Calculated properties

ωB97M-V/C-PCM//B3LYP-D4 predicts that the aqueous cleavage of the Si-H bond of Si(OSiH3)3-H (a cluster model of silicon's native oxide) by H3PO4 (3 further explicit waters, etchant at 1 mol/L, associative path) (remark: this method missed its lab check; in ωB97M-V/SMD it lies below a neighboring minimum, so is no barrier from that side) has a ΔG at 25 °C from the separated reactants to the first transition state (Si–O bond formation with hydrogen transfer) of 65.4 kJ/mol.

r2SCAN + T-matrix and Boltzmann transport predicts that Zn in an interstitial position (Zn_i) in gallium mononitride (charge state +2, free-carrier scattering neglected, defect concentration 1 × 10²⁰ cm⁻³, T = 300 K, RTA) (remark: this method missed its lab check on dopants that give free carriers; the defect's scattering is probably a little low) has a cut-off frequency below which phonon modes account for 50% of the lattice heat conduction of 1.8 THz and a phonon mean free path Λ corresponding to a normalized cumulative thermal conductivity of 50% of 1200 nm.

PBEsol + spin-orbit coupling + Boltzmann transport gives nitrogen adsorption system on bcc tungsten (110) with one adsorbed atom per cell (slab cell with in-plane area A = 114 Å^2) (remark: the same calculation in r2SCAN missed its lab check) a diffuse scattering fraction 1 - p (0 for specular scattering) of 0.376, a (ρ_film − ρ_0)·t/2 for a thick film with two identical surfaces, averaged over current directions of 5.92 μΩ cm nm, a (ρ − ρ_bulk)·d per surface of a thick film, current parallel to [001] of 6.76 μΩ cm nm, a (ρ − ρ_bulk)·d per surface of a thick film, current parallel to [1-10] of 5.09 μΩ cm nm, a diffuse surface scattering cross section per defect of 35.1 Å² and an increase in ρt over the clean surface, normalized to 1 defect per nm² of 5.53 μΩ cm nm.

RPBE predicts that a Ga dangling bond (backed by three N) near the interface of SiO2 on the polar faces of GaN (0.7 Å into the GaN from interface 1, the Ga face, (0001), of GaN against SiO2, total charge 0, reaction: among the atoms of Ga• + HCl, a step that breaks O-H and forms Ga-Cl) (remark: one path at one site in one model; the products have a lower arrangement; not checked against measurements) has an E_FS − E(DB⁰) − E(HCl, gas) of 1.53 eV.

harmonic transition-state theory on r2SCAN+rVV10//rev-vdW-DF2 gives the surface dissociation step Ti(NH3)F2* + * → Ti(NH3)F* + F* on N/Ti-terminated TiN(100) (remark: the same calculation in rev-vdW-DF2 missed its lab check on barriers) a log10 of the forward rate constant in s⁻¹ at 200 °C of -2.6, a log10 of the forward rate constant in s⁻¹ at 300 °C of 0.1, a log10 of the forward rate constant in s⁻¹ at 400 °C of 2.0 and a log10(k_rev/s⁻¹) at 300 °C, per site at unit coverages of 12.4.

r²SCAN gives an H atom (of a hydroxyl; nearest O at 0.979 and 1.93 Å; its O has Ga at 1.86 Å (which has 4 O), Zn at 2.14 Å (5 O)) at interstitial H (charge -1; as a hydroxyl; nearest metals Ga at 2.3 Å, Zn at 2.5 Å, Zn at 2.8 Å, Zn at 2.9 Å and Zn at 3.0 Å) in amorphous oxide of Ga and Zn in the atomic ratio 1:1 (remark: such values missed their lab check, which had only other elements; a learned potential made the glass; metals trap two of the electrons, and in HSE06 such forms are almost never as stable as charge +1; includes a lasting rearrangement of the glass) a ²H QCC (C_Q) of 0.252 MHz and a quadrupolar asymmetry of 0.12.

B2GP-PLYP-D3(BJ)//ωB97X-D3(BJ) predicts that the gas-phase dissociative ionization e⁻ + MgCl(NHtBu) → MgCl + NHtBu⁺ (rearranged) + 2 e⁻ (remark: not checked against measurements) has an E_th (thermochemical, 0 K) of 8.19 eV.

LAK on r2SCAN geometries gives a Zn atom (bonded to 4 O; 3.88 Å from the defect) at interstitial H (charge -1; as H on metal; nearest metals Zn at 1.6 Å, Zn at 1.6 Å, In at 2.7 Å, Zn at 3.1 Å and Zn at 3.2 Å) in amorphous phase of In-Ga-Zn-O with 1:3:6 cation stoichiometry (remark: such values missed their lab check; a learned potential made the glass; usually not the lowest form at this charge; includes a lasting rearrangement of the glass) a C_Q(⁶⁷Zn) of -22.8 MHz.